Simulation summary

Calculations on CaCuGaGe2 [I-4m2] with r2SCAN meta-GGA yield a ΔH_f of -0.33 eV atom⁻¹.
With r²SCAN+rVV10, we obtain for orthorhombic ordered YTe₀.₇₅S₀.₂₅ [Cmmm, no. 65] a ΔH_f of -1.73 eV atom⁻¹.